Computed values

Within r²SCAN+rVV10, the reaction O-Si(OEt)3* + H → O-Si(OEt)2(OCHMe)* + H2 (hydrogen abstraction by a radical; following O-H* + Si(OEt)4 → O-Si(OEt)3* + EtOH; the grafted Si is bonded to one O of the surface) on α-cristobalite SiO2(101) at a hydroxyl coverage of 4.9 nm⁻² (one OH per silanol Si) (slab area 1.63 nm² per cell) (remark: not checked against measurements; no other adsorption site was searched) is found to have an adsorption energy prior to reaction (negative values indicate binding) of -0.02 eV.
The reaction [C5H7O2]* + MoF6 → F* + [C5H7O2]MoF5* at a full inhibitor layer of acetylacetone (enol) (bound by Hacac → C5H7O2* + ½ H2; 3.4 per nm²) on clean TiN(100) surface (1.78 nm² supercell, gas pressure 10 Pa) was studied in transition-state theory on optB88-vdW//r²SCAN+rVV10 (remark: not checked against measurements; each molecule is taken to wait as the bound ion; from a constrained structure, not a true saddle; its electronic state is in doubt; the adsorbed precursor is ionized, so this holds only at about one per cell; with estimated vibrations), where its log10(k/s⁻¹) from the adsorbed state at 400 °C equals -11.9.
Within r²SCAN+rVV10 on rescaled r²SCAN geometries, O trapped at a vacancy in W (Im-3m) (O next to 5 W, including the vacancy's formation, O taken from H2O with release of H2) (remark: not checked against measurements) is found to have an E_sol (no ZPE) of 3.60 eV and an E_sol incl. r2SCAN ZPE of 3.36 eV.
Within transition-state theory on r²SCAN+rVV10, (cyclopentadienyl)tris(dimethylamido)hafnium adsorbed on a full inhibitor layer of 3-hexyne (bound by hexyne → C6H9* + ½ H2; 3.2 per nm²) on bare Ru(0001) (1.57 nm² cell) (remark: not checked against measurements; with estimated vibrations) is found to have an Arrhenius desorption activation energy of the intact molecule at 250 °C of 0.75 eV, a log10 of the desorption prefactor of the molecularly adsorbed species in s⁻¹ at 250 °C of 19.1, a log10 of the rate constant for non-dissociative desorption in s⁻¹ at 150 °C of 10.2, a log10 of the rate constant for non-dissociative desorption in s⁻¹ at 250 °C of 11.9 and a log10 of the rate constant for non-dissociative desorption in s⁻¹ at 350 °C of 13.1.
An In atom (bonded to 5 O; 3.81 Å from the defect) at an O vacancy holding one H (charge +1; as H on metal; the missing O was bonded to 3 Ga and 1 Zn; nearest metals Ga at 2.1 Å, Zn at 2.2 Å, Ga at 2.4 Å, Ga at 2.5 Å and Ga at 3.1 Å) in amorphous InGaZnO4 of low density (5.53 g/cm³) was studied in r2SCAN (remark: not checked against measurements; a learned potential made the glass; the structure isn't a minimum in HSE06; without the cell's charged background, about 0.2 eV higher per unit of positive charge; with the core hole its sign may differ), where its initial-state chemical shift of the In 1s binding energy from its mean in the defect-free film equals -0.04 eV and its initial-state In 1s core-level binding energy shift relative to the same atom in the defect-free structure equals 0.02 eV.
Within HSE06-D3(BJ)//r²SCAN+rVV10, the etch step (*Si)SiF3 + HF(g) + H2O(g) → *SiH + H2O(g) + SiF4(g) (HF breaking the last Si-Si back bond, with H2O as the proton's relay; once the site has reacted with 2 HF) on H-terminated Si0.5Ge0.5(100)-(2×1) with one H per dimer atom (Si–F = 1.58/1.59/1.59 Å and Si–Si = 2.33 Å at the reacting Si before scission of its 2.33 Å bond, 1.22 nm² supercell) (remark: its k-points omit Γ, so the gap may be too wide; one random arrangement of the alloy) is found to have a calculated initial thin-slab band gap including surface states of 2.21 eV, a position of the slab's highest filled level prior to reaction, with the vacuum level set to zero of -5.58 eV and an E_LUMO − E_vac of the slab before reaction of -3.37 eV.
Within ωB97M(2)//PBE0-D3(BJ), the gas-phase reaction SiHMe(OEt)2 → SiMe(OEt) + EtOH (remark: not checked against measurements) is found to have an enthalpy change of the reaction at 298 K of 285.6 kJ/mol.
The reaction MoCp2H2 → MoH(C5H5)2* + H* (MoCp2H2 = bis(cyclopentadienyl)dihydridomolybdenum) at a full inhibitor layer of aniline (bound by aniline → C6H6N* + ½ H2; 2.6 per nm²) on bare Mo(110) (1.54 nm² cell, gas at 10 Pa) was studied in transition-state theory on optB88-vdW//r²SCAN+rVV10 (remark: not checked against measurements; a spectator ligand has slipped on or left its metal; from a constrained structure, not a true saddle; the inhibitors move aside, over an unknown barrier; with estimated vibrations), where its log10(k/s⁻¹) from the adsorbed state at 250 °C equals -17.8.